Calculated properties

Crystal	Space group	System	Functional	Remark	Result
CaCu5-type LaCu₅	P6/mmm, #191	after r2SCAN structural relaxation	PBEsol + Boltzmann transport with a constant mean free path	the same calculation in r2SCAN missed its lab check; a component's sign depends on the scattering that is assumed; so anisotropic that a polycrystal's value can lie far from the mean	low-field Hall coefficient R_0 for H ∥ a at T = 295 K -0.639 ×10⁻¹⁰ m³/C; low-field ordinary Hall coefficient R_H at 295 K for B ∥ c -7.73 ×10⁻¹⁰ m³/C; direction-averaged ordinary low-field Hall coefficient R_H at 295 K (negative for electrons) -3.00 ×10⁻¹⁰ m³/C
amorphous In-Ga-Zn oxide (In:Ga:Zn = 2:1:2)	-	Zn atom (bonded to 4 O; 2.73 Å from the defect) at an O vacancy (charge +2; the missing O was bonded to 1 Ga and 3 Zn; nearest metals Ga at 1.8 Å, Zn at 2.0 Å, Zn at 2.2 Å, Zn at 2.7 Å and In at 3.6 Å)	HSE06 on r2SCAN geometries	such values missed their lab check; a learned potential made the glass	⁶⁷Zn C_Q -21.8 MHz
V_O + NH near the interface of a-SiO₂ on a-InGaZnO₄ (model no. 2)	-	depth in a-InGaZnO₄ = 0.5 Å, relative to interface 2	HISS	one site in one model; the defect moves or rebonds away from this site; a lower structure may be missing; the passivant doesn't stay bonded at the defect; not checked against measurements	binding energy (positive if bound) relative to a free NH radical, charge +2 before and after 1.81 eV; NH binding energy E_b (free-radical reference, E_F at the a-InGaZnO₄ VBM, positive = bound) 1.81 eV
CH₄ adsorbate on OH/NH-terminated β-Si₃N₄(0001) (6.0 OH nm⁻², 6.0 NH nm⁻²)	-	not dissociated, surface concentration 0.67E14 cm-2	ωB97M-V//r2SCAN+rVV10	not checked against measurements; the surface is metastable, as it has a lower form	adsorption energy, negative when adsorption is favourable -0.18 eV
low-density amorphous InGaZnO₄ (5.24 g/cm³)	-	Zn atom (bonded to 4 O; 3.14 Å from the defect) at interstitial H (charge -1; as H on metal; nearest metals Zn at 1.6 Å, Zn at 1.7 Å, Ga at 3.0 Å, In at 3.1 Å and Zn at 3.1 Å)	r²SCAN	such values missed their lab check; a learned potential made the glass; usually not the lowest form at this charge; includes a lasting rearrangement of the glass	⁶⁷Zn C_Q -16.4 MHz; quadrupolar asymmetry parameter η_Q 0.34
wurtzite GaN with Gd on 4.17% of the cation sites	-	stress-free, one quasi-random Ga46Gd2N48 cell	r2SCAN+rVV10	-	mass density ρ 6.273 g/cm3; effective polar phonon frequency (⊥ c) 544 cm^-1; effective polar phonon frequency (∥ c) 518 cm^-1
polar Pca2₁ phase of HfO₂ with 3.12 cat.% La and F on 1.56% of anion sites	-	no applied stress, one SQS realization with cell contents Hf₃₁LaO₆₃F	r2SCAN+rVV10	-	mean static k value at fixed strain 21.3; κ along the long axis a (static, fixed strain) 19.1; constant-strain static dielectric constant, b-axis component 23.0; clamped static relative permittivity along the polar axis c 21.7
a 4-atom Mo cluster on Ru(0001), with a quarter layer of O in hcp hollows (2×2)	-	unreacted with the surface	r2SCAN+rVV10	this method missed its lab check; a larger cell may hold a lower, longer shape; rests on an intact structure that is metastable against reacting with the surface; the slab's magnetism may be an artefact	energy of the heaped or upright form less the flat-lying form 0.79 eV